Simulation summary

DFT (r2SCAN) run on C substituting for N at the (11-21) twin boundary in WC-type TaN, substituting for N 1.5 Å from the boundary plane, one solute atom per 0.66 nm² (remark: not checked against measurements) finished: impurity segregation energy with respect to a substitutional lattice site in bulk TaN (negative if bound) = 0.11 eV